Computed values

Compound & Symmetry & Case & experimental value & Method & Remark & Result \\
\hline
K2Na4I5Cl & C2/m, No. 12 & at the lattice parameters of Na4Ag2I5Cl & - & AM05 & - & theoretical band gap 3.88 eV \\
Al2Cu2NiPtTi2 & P-4m2, No. 115 & - & - & r2SCAN meta-GGA & - & lattice constant a 4.225 Å; lattice constant c 6.094 Å; density 8.100 g/cm³; mean distance to the nearest neighbour 2.583 Å \\
In2La2ZnMg & Cmcm, No. 63 & - & - & r2SCAN+SOC & - & volume 27.8 Å³/atom \\
CuNiRhRu & Cmm2, No. 35 & - & - & DFT (PBEsol) & - & volume 12.5 Å³/atom \\
CuPt5P & P4/mmm, No. 123 & under biaxial strain of -0.75% in the (001) plane & - & r2SCAN meta-GGA & - & lattice constant a 3.843 Å; lattice constant c 6.998 Å; density 17.19 g/cm³; mean distance to the nearest neighbour 2.507 Å; shortest distance from Cu to its first shell of neighbours 2.717 Å; longest distance from Cu to its first shell of neighbours 2.791 Å \\
Zn2CuCdSe4 & I-42m, No. 121 & - & - & PET-OMat-S (machine-learned potential) & without LO-TO splitting & highest zone-center phonon frequency 205 cm-1 \\
C12H12N2Se2 & P-1, No. 2 & - & - & HSE06+D3 & - & theoretical smallest direct gap 3.044 eV \\
ferberite (FeWO4) & P2/c & +2.25% biaxial strain in the (001) plane & - & r2SCAN+SOC & - & theoretical band gap 0.00 eV \\
AlNi2Mn & P4/mmm, No. 123 & - & - & PBEsol+DMFT & - & theoretical band gap 0.00 eV \\
K2I3BrF2 & I4mm, No. 107 & - & - & PET-MAD-S 1.6 (machine-learned potential) & without LO-TO splitting & highest zone-center phonon frequency 287 cm-1 \\
AlZnIr2 & Fm-3m, No. 225 & - & - & r2SCAN meta-GGA & - & volume 13.5 Å³/atom \\
MgZnHfO4 & Imma & - & - & MACE-MPA-0 (machine-learned potential) & - & formation energy -2.81 eV/atom \\
B20 MnSi & - & - & saturation moment per atom = 0.2 μB (magnetization measurement) & AM05 & - & net magnetic moment 0.45 μB/atom \\
NiSiP2 & P-4m2, No. 115 & under biaxial strain of -1% in the (001) plane & - & MACE-MPA-0 (machine-learned potential) & - & volume 16.7 Å³/atom \\
Mn2HfP2 & I4/mmm, No. 139 & - & - & SevenNet-l3i5 (machine-learned potential) & doubtful: it relaxed to a cell whose proportions differ from the given one's by over 8% & elastic constant C44 37.30 GPa; Poisson's ratio (Hill average) 0.405; longitudinal speed of sound in a polycrystal 5.729 km/s; transverse speed of sound in a polycrystal 2.294 km/s; elastic Debye temperature 324.8 K \\
WBa3O6 & Fm-3m, No. 225 & pressure: 5 GPa & - & r2SCAN meta-GGA & doubtful & hole mass (harmonic mean over directions) 0.843 m_e \\